{"formula": "interstitial In near the interface in model 2 of a-SiO2 on a-InGaZnO4", "case": "2.3 Å into the amorphous InGaZnO4 from interface 1, bonded to 4 O at charge +3", "xc": "DFT-HSE06", "remark": "one site in one model; shallow levels aren't counted; includes a wider rearrangement of the stack; the defect moves or rebonds away from this site", "stable charge state across the a-InGaZnO4 band gap [e]": 3}